DFT results

1. substitutional vanadium on an tantalum site in a-TaB₂, unweighted average over sites: RPBE on r²SCAN geometries (remark: not checked against measurements; a learned potential made the glass; sites were chosen for an easy hop of the host's atom) E_bind to an adjacent Ta vacancy (> 0 for attraction) -0.16 eV, energy barrier for hopping into an adjacent Ta vacancy 1.26 eV, vacancy-mechanism activation energy referenced to Ta self-diffusion, ΔEm − Eb with Eb positive for attraction -0.41 eV
2. HfZrO₄ (HZO) (Pc), defect pair of Hf-site Ga and Hf-site W, polar orthorhombic phase, Hf and Zr in alternate (001) planes, charge -2, spin 3/2, about C1 symmetry, nucleus: Ga with 6 O at 1.93 to 2.19 Å, part of the defect, 3.52 Å from the atom with the most spin: DD-PBE0 on HSE06 geometries (remark: the sign means little, as η is near 1) ⁶⁹Ga quadrupolar coupling constant CQ 10.2 MHz
3. hexagonal Ru (ruthenium) (P6₃/mmc), Ti-P complex formed by replacing two Ru atoms with one Ti and one P, 96-site cell, d_pair = 4.06 Å, site-to-site distance 4.27 Å, 3 host neighbors in common: r2SCAN shortest P-Ru interatomic distance 2.51 Å, distance of the phosphorus atom from its nominal lattice position 0.17 Å
4. gas-phase reaction Ru(C2H5)Cp(CO)2 + SiCl(OSiH3)3 → RuCpCl(CO)2 + Si(OSiH3)3(CH2CH3), second reactant: a molecular model of a chloride; surface modeled: silica: ωB97X-D3(BJ) reaction entropy change ΔS at 298 K and a pressure of 1 bar 0.9 J/(mol K)
5. cuprite (cuprous oxide), O-site Cl, net spin moment: 0 μB for charge +1, 1 μB for charge 0: r2SCAN (remark: it has rearranged away from the named sites; one charge is never the lowest (negative U); one charge would lose its carrier to a band) ΔQ (+1/0) 19.11 amu^½ Å, largest shift in atomic position between the relaxed +1 and 0 charge states 1.24 Å
6. C substituting for Si at the coincidence interface of Si-terminated CoSi₂(111) with two sheets of graphene, substituting for Si 5.3 Å from the interface plane, one solute atom per 1.10 nm², matched at 3:7 surface cells, rotated by 10.9°, graphene strained by 0.1% and 0.1%: r²SCAN+rVV10 (remark: not checked against measurements; an idealized interface, with no sites tried inside the graphene) segregation energy relative to a substitutional site in bulk CoSi₂ (negative = favorable segregation) -0.69 eV
7. hydrogen interstitial (H_i) in amorphous In-Zn oxide with In:Zn = 5:1, S4 (174-atom structural model): HISS + transition-state theory with r²SCAN prefactors (remark: a learned potential made the glass; the activation energy is too high, to judge by measurements) log₁₀ Dq (cm² s⁻¹), q = +1, at 100 °C -20.9, log₁₀ Dq (cm² s⁻¹), q = +1, at 200 °C -16.6, log₁₀ Dq (cm² s⁻¹), q = +1, at 300 °C -13.8, log₁₀ Dq (cm² s⁻¹), q = +1, at 400 °C -11.8
8. orthorhombic ZrSi₂ (zirconium disilicide) (Cmcm), Mo interstitial: r2SCAN QTAIM atomic charge q(Mo) -0.59 e, Mo magnetic moment 0 μB, relaxation volume ΔV_rel 23.8 Å3, shortest Mo-Si interatomic distance 2.34 Å, shortest Mo-Zr interatomic distance 2.91 Å
9. hexagonal Ti₃SiC₂ (titanium silicon carbide) (P6₃/mmc), C-site Ge: RPBE on r²SCAN geometries (remark: not checked against measurements) Ge impurity formation energy, referenced to bulk Ge and diamond 3.83 eV
10. O vacancy holding two H in amorphous In-Ga oxide (In:Ga = 1:2): HISS (remark: a learned potential made the glass; not checked against measurements; only 4 of 8 sites gave a value; a larger cell would probably lower r2SCAN's barrier at some sites) site-to-site standard deviation of the lowest single-hop barrier from two metal-bound H atoms to one metal-bound H and a hydroxyl group in charge state 0 0.29 eV, scatter across sites (one standard deviation) of the lowest single-hop barrier to association of two cation-bound H atoms into H₂ in charge state 0 0.58 eV
11. CH₃ adsorbed on the (211) face of iridium with an existing adlayer of 1.6 EtCp/nm², A = 1.82 nm²: r²SCAN+rVV10//rev-vdW-DF2 (remark: the same calculation in rev-vdW-DF2 missed its lab check on clean surfaces; the clean surface's cell may differ in width) change in adsorption energy relative to the clean surface (positive = weaker binding) 0.12 eV
12. Ge (germanium), Mn interstitial, at the measured lattice, charge +2, spin 5/2, about Td symmetry, nucleus: Ge with 4 Ge at 2.45 to 2.52 Å and 1 Mn at 2.58 Å, 2.58 Å from the atom with the most spin, mean of 4 alike: DD-PBE0 on HSE06 geometries (remark: the isotropic part lacks core polarization) isotropic ⁷³Ge hyperfine constant 0.71 MHz, ⁷³Ge axial hyperfine parameter b (defined by A∥ = a + 2b) 0.52 MHz